DFT results

When Hg₂CdZnTe₄ (I4̄) is calculated with r²SCAN (remark: without LO-TO splitting), the highest zone-center phonon is 170 cm-1.

When Lu₂In₂GaN₅ (R3̄m) is calculated with GGA-PBEsol (remark: without LO-TO splitting), the highest zone-center phonon is 584 cm-1.